formula; symmetry; case; functional; remark; volume [Å³/atom]
CaAlF₆; Fm3̄m, cubic; +1.5% uniaxial strain along [111]; DFT (r2SCAN); -; 16.5
GaAl2BP4; P3m1; +0.5% biaxial strain in the (0001) plane; GFN1-xTB (tight binding); -; 19.5
B₅P₂AsBiSb; P1, triclinic; -; PET-OMat-S (machine-learned potential); -; 14.9
Ti6Zn4AlCd; C2/m; -; PET-OMat-S (machine-learned potential); -; 16.2
In₂Al₂SbAs₃; P4̄m2, tetragonal; -; vdW-DF3-opt2; -; 27.3
Na₂Bi₂O₂SSe; P4mm, tetragonal; -0.75% uniaxial strain along [001]; DFT (LDA); -; 18.5
KLiPdCl₆; P312, trigonal; -0.8% biaxial strain in the (11-20) plane; DFT (r2SCAN); -; 26.5
CaCrOTe; Pmn2₁, orthorhombic; -; hybrid DFT (HSE06); doubtful; 21.7
Pb₂CdS₃; Immm, orthorhombic; -; DFT (r2SCAN); -; 24.5
Ga₂SnSi₃O₁₁; P1, triclinic; -; r2SCAN+D3(BJ); -; 13.5
FeIr₃; P4/mmm, tetragonal; -; DFT (r2SCAN); -; 13.8
YIn₃O₆; R3, rhombohedral; -; hybrid DFT (HSE06); -; 13.1
La₃AsPSe; C2/c, monoclinic; -; hybrid DFT (HSE06); -; 28.3
Ag₂CdSiSe₂S₂; Pc, monoclinic; -; DFT (r2SCAN); -; 23.9
VNbN₂; Pmm2, orthorhombic; -; DFT (r2SCAN); -; 9.7
Y₄In₃GaSe₂; Pm, monoclinic; +0.8% uniaxial strain along [010]; PET-OMat-S (machine-learned potential); -; 25.5